Calculated properties

r²SCAN predicts that RuRh3 (P63/mmc) has a formation energy of 0.05 eV/atom. PET-OMAD-S (machine-learned potential) gives LaRhPdP2 (P4/nmm) a formation energy of -1.15 eV/atom. BEEF-vdW gives Hf2IrPd (C2/m) (remark: doubtful: it includes the strain energy of another functional's geometry) a formation energy of -0.81 eV/atom. mBEEF gives Be2AlGaSi2N6 (P1) a formation energy of -1.26 eV/atom. PBEsol gives Ag2CdGeSe2Te2 (Fmm2) a formation energy of -0.17 eV/atom. PBEsol predicts that YTi6Sn4 (R-3m) has a formation energy of -0.50 eV/atom. r²SCAN gives Lu2Sc2Cu4O4SeS3 (I4mm) a formation energy of -2.13 eV/atom. mBEEF gives a sheet of Hf3S2Se2Te2 (C2) (1 layer) (remark: doubtful: it includes the strain energy of another functional's geometry) a formation energy of -1.31 eV/atom. MS-PBEl predicts that TiIrGe (P-62m) (remark: doubtful: it includes the strain energy of another functional's geometry) has a formation energy of -0.78 eV/atom. PET-OMAD-S (machine-learned potential) gives WIr2Ga (P4/mmm) a formation energy of -0.38 eV/atom. PET-OMAD-S (machine-learned potential) gives MgRhPdZn (F-43m) a formation energy of -0.56 eV/atom. HSE06 gives Ta2Ir2Au (P4/mbm) a formation energy of -0.54 eV/atom.